First-principles data

- SSeSr5Te3 (Cm, no. 8): DFT (PBEsol) theoretical density 4.723 g/cm3, mean nearest-neighbor separation 3.135 Å, cell parameter a 15.07 Å, unit cell dimension b 4.504 Å, length of lattice vector c 11.09 Å, ∠(a, c) of the conventional cell 119.5 degrees
- NbTaV (Imma, no. 74): r2SCAN meta-GGA theoretical density 10.76 g/cm3, mean nearest-neighbor separation 2.738 Å, cell parameter a 5.180 Å, unit cell dimension b 5.287 Å, length of lattice vector c 7.320 Å, average bond length from V to its 6 closest atoms 2.598 Å
- PoSe8Te3 (C2, no. 5): r²SCAN+D3(BJ) theoretical density 5.835 g/cm3, mean nearest-neighbor separation 2.495 Å, cell parameter a 10.72 Å, unit cell dimension b 8.394 Å, length of lattice vector c 7.742 Å, ∠(a, c) of the conventional cell 91.66 degrees
- Ga2Ge2In2SeTe5 (Amm2, no. 38): DFT (PBEsol) theoretical density 6.563 g/cm3, mean nearest-neighbor separation 2.857 Å, cell parameter a 5.931 Å, unit cell dimension b 5.916 Å, length of lattice vector c 17.76 Å, average bond length from Te to its 5 closest atoms 2.955 Å
- As2La3Sb (Immm, no. 71): r2SCAN meta-GGA theoretical density 6.023 g/cm3, mean nearest-neighbor separation 3.109 Å, cell parameter a 4.456 Å, unit cell dimension b 6.343 Å, length of lattice vector c 13.43 Å, average Sb-site bond length (6 nearest neighbors) 3.222 Å
- half-Heusler ScAuSn (F-43m), -2% uniaxial strain along [001]: r2SCAN meta-GGA theoretical density 8.901 g/cm3, mean nearest-neighbor separation 2.796 Å, d_min(Au–first shell) 2.796 Å, largest Au–ligand distance in the first coordination shell 2.796 Å, average transverse strain 0.683 %
- Ag2HgSe4Sn (I-42m, no. 121): r2SCAN meta-GGA theoretical density 6.264 g/cm3, mean nearest-neighbor separation 2.603 Å, cell parameter a 6.037 Å, length of lattice vector c 12.38 Å, average bond length from Se to its 4 closest atoms 2.637 Å; vs expt.: Ag2HgSe4Sn (orthorhombic, Pmn21): density = 6.523 g/cm³ (calculated from X-ray cell)
- ZnGa2SnN4 (I-42m): r2SCAN meta-GGA theoretical density 6.368 g/cm3, mean nearest-neighbor separation 1.982 Å, cell parameter a 4.608 Å, length of lattice vector c 9.324 Å, average Sn-site bond length (4 nearest neighbors) 2.060 Å
- Ca2SnP2 (Cmc21): r2SCAN meta-GGA theoretical density 3.540 g/cm3, mean nearest-neighbor separation 2.717 Å, cell parameter a 3.900 Å, unit cell dimension b 19.74 Å, length of lattice vector c 6.357 Å, average bond length from Sn to its 3 closest atoms 2.582 Å
- GaInPSb (P2221, no. 17): HSE06 hybrid DFT theoretical density 5.153 g/cm3, mean nearest-neighbor separation 2.531 Å, cell parameter a 6.015 Å, unit cell dimension b 6.035 Å, length of lattice vector c 5.988 Å, average bond length from Sb to its 4 closest atoms 2.696 Å
- GeO8Ti3 (Pmmm, no. 47): r2SCAN meta-GGA theoretical density 4.692 g/cm3, mean nearest-neighbor separation 1.927 Å, cell parameter a 2.924 Å, unit cell dimension b 6.444 Å, length of lattice vector c 6.464 Å, average bond length from Ti to its 6 closest atoms 1.951 Å
- HgF2 (Fm-3m): DFT (PBEsol) theoretical density 9.290 g/cm3, mean nearest-neighbor separation 2.402 Å, cell parameter a 5.546 Å, average Hg-site bond length (8 nearest neighbors) 2.402 Å; vs expt.: a = 5.55 Å (fluorite type (C1))
- HgCu4 (I4/m): r2SCAN meta-GGA theoretical density 11.35 g/cm3, mean nearest-neighbor separation 2.562 Å, cell parameter a 6.007 Å, length of lattice vector c 3.689 Å, average Hg-site bond length (12 nearest neighbors) 2.688 Å
- CNTaZr (P63mc, no. 186): r2SCAN meta-GGA theoretical density 10.44 g/cm3, mean nearest-neighbor separation 2.227 Å, cell parameter a 3.169 Å, length of lattice vector c 10.91 Å, average Zr-site bond length (6 nearest neighbors) 2.337 Å
- CuSnZr (P63/mmc, no. 194): r2SCAN meta-GGA theoretical density 8.135 g/cm3, mean nearest-neighbor separation 2.729 Å, cell parameter a 4.455 Å, length of lattice vector c 6.496 Å, min. NN distance for Sn 2.572 Å
- Zr3NbAg2 (P4/mmm): DFT (PBEsol) theoretical density 8.230 g/cm3, mean nearest-neighbor separation 2.928 Å, cell parameter a 3.327 Å, length of lattice vector c 10.62 Å, average Ag-site bond length (14 nearest neighbors) 3.158 Å